crystal & case & method & remark & energy of the solute at its most stable segregation site minus that on a substitutional site in bulk CuAl2 [eV] \\
\hline
Mg substitution for Al at the (101)[010] symmetric tilt GB in CuAl2 (θ phase) & one solute atom per 0.92 nm² & DFT-PBEsol & not checked against measurements; a lower structure of the clean boundary exists & -0.27 \\